Computed values

AgCu$_{2}$PS$_{4}$ (Pmn2$_{1}$, orthorhombic) was studied in r2SCAN, where its electron mass (along a) equals 0.27 m_e, its electron mass (along c) equals 0.29 m_e and its electron mass (along b) equals 0.31 m_e.
Within r2SCAN+rVV10, Mg$_{3}$In$_{2}$I$_{8}$ (C2/m, monoclinic) is found to have a field gradient Vzz (In) of -3.55 ×10²¹ V/m², a field gradient's asymmetry (In) of 0.33, a quadrupole coupling size (In) of 66.3 MHz and a highest NQR line (In) of 10.9 MHz.
MoPt2 (Immm) was studied in r2SCAN (remark: metallic, and in good metals electrons carry most of the heat), where its electronic thermal conductivity by Wiedemann Franz at 300 K (PBEsol + spin-orbit coupling) equals 44 W/(m K), its bulk over shear modulus equals 2.04, its longitudinal sound speed equals 5.25 km/s, its transverse sound speed equals 2.86 km/s, its mean sound speed equals 3.19 km/s, its Debye temperature equals 384 K and its minimum lattice thermal conductivity equals 1.0 W/(m K).
Ag$_{3}$Cd$_{2}$PuO$_{6}$ (C2/m, monoclinic) was studied in r2SCAN shifted to the HSE06 gap, where its refractive index at long wavelengths equals 2.23, its electronic permittivity equals 4.98, its refractive index at 589 nm equals 2.36, its birefringence at long wavelengths equals 0.014, its birefringence at 589 nm equals 0.024 and its onset of direct absorption at 1 per μm equals 2.69 eV.